Calculated properties

Q: What does DFT (r2SCAN) give for the neutral point defect V(Ti) in Ti2Pd2InSb (space group Fdd2) (24-atom cell, from the pure elements)?
A: The defect formation enthalpy ΔH_f is 2.9 eV.

Task: estimate the PET-OMat-S (machine-learned potential) result for the neutral point defect V(Fe) in ZrFe6Ge6 (space group P6/mmm) (39-atom cell, from the pure elements) (remark: not the ground state).
Answer: defect formation enthalpy ΔH_f 0.8 eV

Task: estimate the DFT (LDA) result for the neutral point defect V(O) (next to 1 Mn, 3 Na and 2 Sn) in Na2MnSnO4 (space group P2/m) (32-atom cell, from the pure elements) (remark: doubtful: it includes the strain energy of another functional's geometry).
Answer: defect formation enthalpy ΔH_f 4.3 eV

Q: What does hybrid DFT (HSE06) give for the neutral point defect V(Ag) in PtAgF6 (space group P-31c) (48-atom cell, from the pure elements) (remark: doubtful: it includes the strain energy of another functional's geometry)?
A: The defect formation enthalpy ΔH_f is 3.2 eV.

Q: What does DFT (r2SCAN) give for the neutral point defect V(Zn) in CaZnSi (space group P6_3/mmc) (24-atom cell, from the pure elements)?
A: The defect formation enthalpy ΔH_f is 1.7 eV.

Q: What does DFT (PBEsol) give for the neutral point defect Sr(i) in SrPbTeO6 (space group P312) (27-atom cell, from the pure elements)?
A: The defect formation enthalpy ΔH_f is -3.3 eV.

Task: estimate the hybrid DFT (HSE06) result for the neutral point defect Al(P) (site 1 of 5) in In4Al2NP5 (space group Pm) (24-atom cell, from the pure elements) (remark: doubtful: it includes the strain energy of another functional's geometry).
Answer: defect formation enthalpy ΔH_f 3.9 eV

Q: What does r²SCAN-L give for the neutral point defect Pd(Se) in YPd3Se4 (space group Pm-3n) (32-atom cell, from the pure elements) (remark: doubtful: it includes the strain energy of another functional's geometry)?
A: The defect formation enthalpy ΔH_f is 2.1 eV.